compound, symmetry, case, theory, substitution energy E_sub [eV]
BaRhAl6, "P4/mmm, tetragonal", "Si incorporated on the Al sublattice (next to 5 Al), 1 of 24 replaced", PET-OMAD-S (machine-learned potential), -0.6